Simulation summary

With DD-PBE0 on HSE06 geometries, we obtain for the Se–vacancy pair in diamond cubic Si (charge 0, spin 1, about C3v symmetry, nucleus: Si with 4 Si at 2.36 to 2.37 Å, 3.99 Å from the atom with the most spin, mean of 6 alike) (remark: the ground state is unsure) a net spin on the atom (in its Voronoi cell) of 0.032 electrons.

Calculations on the gas-phase dissociative ionization e⁻ + CF3OH → CF3O + H⁺ + 2 e⁻ (parent molecule: trifluoromethanol) with PBE0-D3(BJ)//ωB97X-D3(BJ) yield a thermochemical threshold energy at 0 K of 18.49 eV.

Calculations on the reaction As-As + H2O → As-OH + H-As of one molecule with one As-As bond in As2Se3 with an amorphous structure (at one 2.55 Å bond picked as typical, with the attacked As bonded to 2 Se and 1 As, and the leaving As to 2 Se and 1 As at angles of 101° and 103° to the bond, at the transition state) with r2SCAN+rVV10 (remark: a learned potential made the glass; the attacked bond doesn't fully break) yield an imaginary wavenumber with the rest of the glass held still of 1029 cm-1, a distance from the attacked As to the leaving As of 2.51 Å, a distance from the attacked As to the molecule's O of 2.07 Å, a distance from the molecule's O to the transferred H of 1.60 Å and a distance from the leaving As to the transferred H of 1.60 Å.

With HSE06 ΔSCF, we obtain for an O atom (bonded to 2 Zr at 1.93 to 1.95 Å with an angle of 155°; 0.7 Å into the monoclinic ZrO2 from the interface) in a stack of m-ZrO2(001)/a-SiO2 heterostructure (remark: atoms' shifts narrowly missed their lab check; one small model of the interface) a core-level O 1s binding-energy shift (relative to the mean line inside the monoclinic ZrO2) of -0.54 eV.

With HISS, we obtain for defect complex of Al_In and H near the interface of amorphous Al2O3 on amorphous In3GaZn2O8 (0.1 Å into the amorphous Al2O3 from interface 1) (remark: one site in one model; one charge is only metastable; the glass itself may hold the carrier; includes a wider rearrangement of the stack; the same calculation in HSE06 missed its lab check) a transition level above valence band of amorphous In3GaZn2O8 (+1/-1) of 4.03 eV.

With HSE06 on r2SCAN+rVV10 geometries, we obtain for Al0.75Sc0.25N, layered hexagonal, buckling suppressed by constraint, Ga dopant on 8.33% of cation sites (clamped to the wurtzite phase's (0001) plane at +1% biaxial strain, one quasi-random Al32Sc12Ga4N48 cell) (remark: this method missed its lab check) a computed band gap (counting any defect levels) of 2.92 eV.

Calculations on a Sb substitutional on Pb in Pb2ZrTiO6 (R3m, rhombohedral) (on the 3a site with 9 O neighbours at a mean 2.77 Å) with r²SCAN (remark: this charge state isn't settled) yield a distance from the Sb atom to its nearest neighbour, O (charge -1) of 2.11 Å and a displacement of the Sb atom from the lattice site (charge -1) of 0.28 Å.

With LC-ωPBE-D3(BJ)/SMD//B3LYP-D4, we obtain for the aqueous cleavage of the Si-O bond of Si(OH)3-OTi(OH)3 (a cluster model of a silicate of Ti) by OH⁻ (3 further explicit waters, etchant at 1 mol/L, associative path) (remark: this method missed its lab check; includes the metal's uptake of water; the metal may hold too few waters; forms with a further bridge, which can be much lower, were left out) a Gibbs energy of the reactant complex relative to the separated reactants (25 °C) of -50.7 kJ/mol, a Gibbs energy of the first transition state relative to the separated reactants (Si-O forms and 2 H transfers, 25 °C) of 26.9 kJ/mol, a Gibbs energy of the intermediate relative to the separated reactants (adduct, 25 °C) of -0.9 kJ/mol, a Gibbs energy of the second transition state relative to the separated reactants (Si-O breaks, 25 °C) of 14.7 kJ/mol and a Gibbs energy of the product complex relative to the separated reactants (25 °C) of -23.8 kJ/mol.

Calculations on gaseous AlMe(iBu) (name: isobutyl(methyl)aluminium) with PBE0-D3(BJ)//ωB97X-D3(BJ) yield an adiabatic ionization energy of 5.81 eV.

With r2SCAN ΔSCF on HSE06 geometries, we obtain for an O atom (bonded to 2 Si at 1.62 to 1.65 Å with an angle of 137°; 2.0 Å from the defect's centre; 1.9 Å into the amorphous SiO2 from the interface) at a Si dangling bond (backed by three O) with added F (charge 0; 2.9 Å into the amorphous SiO2 from the interface) in a stack of SiO2 on Si(001) (remark: atoms' shifts narrowly missed their lab check; one small model of the interface) a core-level O 1s binding-energy shift (relative to the same atom without the defect) of 0.38 eV.

Calculations on the reaction O-H* + BCl3 → O-BCl2* + HCl on amorphous SiO2 with 4.1 OH per nm² (1.45 nm² cell, gas at 10 Pa) with transition-state theory on HSE06-D3(BJ)//r2SCAN+rVV10 (remark: not checked against measurements; one patch of a glass that a learned potential made; the slab has a lower form) yield a Arrhenius activation energy of desorption of the gaseous product (250 °C) of 0.29 eV and a log10 of the rate constant of desorption of the gaseous product in s⁻¹ (250 °C) of 12.6.

With r²SCAN, we obtain for the jump of one host Si atom into a neighboring Si vacancy in WSi2 (I4/mmm) (2.58 Å jump with fractional vector 0, 0, 0.33) (remark: not checked against measurements) an energy barrier of 1.33 eV.

With HSE06-D3(BJ)//r2SCAN+rVV10, we obtain for the etch step (*N)3Si(NH2) + HF(g) → (*N)3SiF + NH3(g) (HF replacing NH2) on Si3N4 (amorphous, surface NH2: 4.3 nm⁻², surface NH: 4.3 nm⁻²) (at the Si that starts bonded to N at 1.72, N at 1.75, N at 1.77 and N at 1.77 Å, whose 1.72 Å bond breaks, 1.16 nm² cell) (remark: not checked against measurements; its edge-sharing tetrahedra may be unusually reactive; one patch of a glass that a learned potential made; one site of one small amorphous model; the surface is metastable, as it has a lower form) a reaction energy (from the separated reactants to the separated products) of -0.95 eV, a reaction energy (from the separated reactants to the adsorbed products, before desorption) of -1.34 eV and a desorption energy of the gaseous product of 0.39 eV.

With PBE0-D3(BJ) on r2SCAN+rVV10 geometries, we obtain for the reaction Ge-O + H2 → Ge-H + H-O of one molecule with one Ge-O bond in GeO2 with an amorphous structure (at one 1.74 Å bond picked as typical, with the attacked Ge bonded to 4 O, and the leaving O to 2 Ge at an angle of 126° to the bond) (remark: a learned potential made the glass) a computed gap of the cell at Γ (before the molecule comes) of 5.89 eV and a computed gap of the cell at Γ (with the molecule beside it, before it reacts) of 5.92 eV.

With one-shot HSE06 on r2SCAN+rVV10 orbitals and geometries, we obtain for an unsupported 6-cation-layer slab model of the rutile (P42/mnm) TiO2 (110) surface (bare) (remark: this method missed its lab check; the k-mesh can miss a band edge) an ionisation energy (from the bulk band edge, mean of both faces) of 8.15 eV.

Calculations on a Cl atom (bonded to Mo; one of 2 alike) of intact adsorbed MoCl5 on Ru(0001)-(2×2) with 0.25 ML of O in hcp sites (coverage 0.99 per nm²) with PBEsol ΔSCF on r2SCAN+rVV10 geometries (remark: its lab check passed, but had no case like this; at best metastable, as a reacted form is lower) yield a core-level Cl 2p3/2 binding energy (from the Fermi level, calibrated to one measured line) of 197.27 eV.

Calculations on boron at a Σ3 (112)[1-10] symmetrical tilt grain boundary in face-centered cubic rhodium (1.41 solute atoms per nm²) with GGA-PBEsol (remark: the same calculation in r2SCAN missed its lab check) yield a segregation energy from its most stable site in bulk Rh (negative if bound) (most stable site) of -1.25 eV.

Calculations on a free-standing (001) slab of monoclinic (P21/c) Hf0.5Zr0.5O2 with 2 cation layers (Hf and Zr in alternate planes, with 2 × (O replaced by 2 F) on each face per 27 Å² cell) with r2SCAN+rVV10 (remark: the same calculation in HSE06 missed its lab check; the k-mesh can miss a band edge) yield an ionisation energy (from the bulk band edge, face with the higher vacuum level) of 9.80 eV and an ionisation energy (from the bulk band edge, face with the lower vacuum level) of 9.69 eV.

Calculations on wurtzite Al0.75Sc0.25N doped with Zr (6.25% of cation sites), charge-compensated by cation vacancies (2.08% of cation sites) ((0001) film at -3% biaxial strain, one quasi-random Al32Sc12Zr3N48 cell, single domain) with r²SCAN (remark: not checked against measurements) yield a piezoelectric constant e33 of 1.75 C/m², a piezoelectric constant e31 of -0.75 C/m², a piezoelectric constant e15 of -0.44 C/m² and a piezoelectric constant e31,f of a clamped film of -1.59 C/m².

Calculations on Mg-substituted Pbca Hf0.5Zr0.5O2 (antipolar orthorhombic), Mg/(all cations) = 3.12%, compensating O vacancy site fraction = 1.56% (clamped to the polar phase's (111) plane at +1% biaxial strain, in its own lowest orientation, one quasi-random Zr16Hf15MgO63 cell) with LDA (remark: not checked against measurements) yield an energy relative to the polar Pca21 film of -7.3 meV per formula unit.

Calculations on the reaction HCl(g) → Cl(surface) + 1/2 H2(g) on Cl/Pd(110) with 14.0 Cl atoms nm⁻² adsorbed on the originally clean surface (0.86 nm² cell) with r2SCAN+rVV10 (remark: this method missed its lab check; a rebuilt layer, which a real surface needn't reach; its electronic state is in doubt; r2SCAN+rVV10's magnetism here may be an artefact) yield a mean reaction energy (from zero up to this coverage) of -0.52 eV.

Calculations on gaseous AlMe2(SiMe3) (name: dimethyl(trimethylsilyl)aluminium) with binary-encounter-Bethe (BEB) theory on Hartree-Fock orbitals with an ωB97M-V threshold (remark: not checked against measurements) yield a total electron-impact ionization cross section at 10 eV of 0.471 Å², a total electron-impact ionization cross section at 12 eV of 1.25 Å², a total electron-impact ionization cross section at 15 eV of 3.23 Å², a total electron-impact ionization cross section at 20 eV of 8.58 Å², a total electron-impact ionization cross section at 30 eV of 15.6 Å² and a total electron-impact ionization cross section at 50 eV of 20.9 Å².

With r²SCAN, we obtain for Al substituting for Ti at the coincidence interface of C54 TiSi2(001) with Ru(0001) (most stable site, one solute atom per 0.79 nm², matched at 1:3 surface cells, rotated by 29.9°, Ru strained by 2% and 1.4%, with a the shortest axis and c the longest) (remark: an idealized interface, with no sites tried inside the Ru) a shortest Al-Si distance from the solute of 2.52 Å, a shortest Al-Ru distance from the solute of 2.60 Å, a shortest Al-Ti distance from the solute of 3.03 Å, a Bader charge of the Al solute of 1.96 e and a Voronoi volume of the Al solute of 14.2 Å³.

With scalar-relativistic MP2, we obtain for a free pair of neutral gallium and lead atoms (lowest electronic state found, head-on collision, by centre-of-mass energy) (remark: not checked against measurements) a distance of closest approach (at 300 eV) of 0.929 Å.